{"compound": "W", "space_group": "Im-3m", "method": "TPSS", "density of electronic states g(E) within roughly 0.4 eV on either side of the Fermi level [states/eV per atom]": 0.483}
{"compound": "Cd2SrBaSb4", "space_group": "P4mm", "system": "superlattice period 3 + 3", "method": "LC-ωPBE", "mean atomic volume [Å³/atom]": 30}
{"compound": "AlHfTi6", "space_group": "P-3m1", "system": "superlattice period 2 + 2", "method": "AM05", "density of electronic states g(E) within roughly 0.4 eV on either side of the Fermi level [states/eV per atom]": 1.183}
{"compound": "Rb2ZrI3Br3", "space_group": "R-3m", "system": "2 + 2 superlattice", "method": "HSE06", "remark": "doubtful", "hole effective mass (harmonic mean over directions) [m_e]": 0.950}